First-principles data

DFT-r2SCAN gives Sr₃Mg₂Al₉ in #71 a real part of the relative permittivity at 633 nm of -1.2 and an imaginary relative permittivity (2nk) at 633 nm of 30.
DFT-r2SCAN predicts that Zr₃NiS in #62 has a real part of the relative permittivity at 633 nm of 0.52 and an imaginary relative permittivity (2nk) at 633 nm of 21.
DFT-r2SCAN gives HfTiSnC in #187 a real part of the relative permittivity at 633 nm of 4.9 and an imaginary relative permittivity (2nk) at 633 nm of 17.
r²SCAN+rVV10 gives CaSn₂Sb in #123 a real part of the relative permittivity at 633 nm of -25 and an imaginary relative permittivity (2nk) at 633 nm of 21.
DFT-r2SCAN predicts that CaAgZn2Ga2 in P-3m1 has a real part of the relative permittivity at 633 nm of -8.5 and an imaginary relative permittivity (2nk) at 633 nm of 21.
DFT-r2SCAN predicts that LaPd₆P₄ in #187 has a real part of the relative permittivity at 633 nm of -1.6 and an imaginary relative permittivity (2nk) at 633 nm of 11.
DFT-r2SCAN predicts that NiAuIn₂ in #44 has a real part of the relative permittivity at 633 nm of -4.1 and an imaginary relative permittivity (2nk) at 633 nm of 16.
DFT-r2SCAN gives La₂PdCuGe₂ in #187 a real part of the relative permittivity at 633 nm of -3.5 and an imaginary relative permittivity (2nk) at 633 nm of 9.2.
DFT-r2SCAN predicts that Y2Cu3AuAl4 in P-4m2 has a real part of the relative permittivity at 633 nm of -8.2 and an imaginary relative permittivity (2nk) at 633 nm of 8.5.
DFT-r2SCAN gives Ta₃Ru₄Ge in #47 a real part of the relative permittivity at 633 nm of 17 and an imaginary relative permittivity (2nk) at 633 nm of 25.
DFT-r2SCAN gives ZrRhPtCu in Pmmm a real part of the relative permittivity at 633 nm of 26 and an imaginary relative permittivity (2nk) at 633 nm of 40.
DFT-r2SCAN predicts that Y3Pd4Si4 in Immm has a real part of the relative permittivity at 633 nm of 7.4 and an imaginary relative permittivity (2nk) at 633 nm of 17.
DFT-r2SCAN gives Mg2CuAg in P4/mmm a real part of the relative permittivity at 633 nm of -14 and an imaginary relative permittivity (2nk) at 633 nm of 23.
DFT-r2SCAN predicts that AuZn in #198 has a real part of the relative permittivity at 633 nm of -18 and an imaginary relative permittivity (2nk) at 633 nm of 23.
r²SCAN+rVV10 predicts that CoPdTe4 in C2/m has a real part of the relative permittivity at 633 nm of -5.2 and an imaginary relative permittivity (2nk) at 633 nm of 24.
DFT-r2SCAN predicts that Zr₃IrGa₅ in #189 has a real part of the relative permittivity at 633 nm of 12 and an imaginary relative permittivity (2nk) at 633 nm of 24.